Formula  Symmetry  Theory  Result
La4NiCu3  Pmm2  r²SCAN  La 5d orbital occupancy per atom 2.4; normalized first moment of the occupied La 5d projected density of states about E_F -1.72 eV; La 4f orbital occupancy per atom 0.2; normalized first moment of the occupied La 4f projected density of states about E_F -1.53 eV; Ni 3d orbital occupancy per atom 8.9; normalized first moment of the occupied Ni 3d projected density of states about E_F -1.73 eV
TaCuGaAl  Pmmm  r²SCAN  NN Cu–Al separation 2.71 Å; NN Ta–Ga separation 2.71 Å
Zr2CuC  Cmcm  r²SCAN  ΔH_f -0.57 eV per atom
Ba3AsP2  P-62m  r²SCAN+rVV10  pressure coefficient of the band gap dE_g/dP -15.3 meV/GPa; calculated band-gap deformation potential dE_g/d ln V 0.61 eV; calculated direct-gap volume deformation potential a_V 0.63 eV; bulk modulus 39.8 GPa
C16H20Co3N14O12  P-1  r²SCAN+rVV10  NN Co–O separation 2.02 Å; NN Co–N separation 2.03 Å
CaIrPN  P4/nmm  r²SCAN  ratio of absorption cross-section to particle volume for a small sphere suspended in water at wavelengths of 400 to 700 nm 8.2 μm²/μm³; ratio of absorption cross-section to particle volume for a small sphere suspended in water at wavelengths of 700 to 1350 nm 7.4 μm²/μm³
CaRuZn  Imma  r²SCAN  Ru 4d orbital occupancy per atom 7.8; normalized first moment of the occupied Ru 4d projected density of states about E_F -2.20 eV; Zn 3d orbital occupancy per atom 10; normalized first moment of the occupied Zn 3d projected density of states about E_F -7.44 eV
ZrZn12  I4/mmm  r²SCAN  Zr 4d orbital occupancy per atom 3.9; normalized first moment of the occupied Zr 4d projected density of states about E_F -1.97 eV; Zn 3d orbital occupancy per atom 10; normalized first moment of the occupied Zn 3d projected density of states about E_F -8.01 eV